Computed values

Q: What does RPBE at r2SCAN's lattice give for a silicon-site vacancy adjacent to an interstitial hydrogen atom (V_{Si}–Hᵢ) in 4H-silicon carbide (4H host, defect with charge -1 and trigonal C3v symmetry) (remark: the ground state's spin is unsure)?
A: The bond length H-C (at the defect) is 1.100 Å.